{"compound": "FeSi", "space_group": "Fm-3m", "method": "GGA-PBE", "remark": "not the ground state; doubtful: it includes the strain energy of another functional's geometry", "total energy with respect to the P213 structure [meV atom⁻¹]": 778.6}